crystal	space group	method	E_form [eV per atom]
Zn3AsP	Pmm2	r2SCAN+rVV10	-0.17
NiPt3Zn2H2	P-3m1	r2SCAN	-0.18
Y3Ge7	C2/m	r2SCAN	-0.55
LuHfVB6	Pbam	HSE06	-0.90
CaSn3S4	R3	r2SCANh	-0.92
DyCuAu	I4mm	PBEsol	-0.54
Sb2Te2I	I4/mmm	optB86b-vdW	-0.10
AlS	Pnnm	r2SCAN	-0.97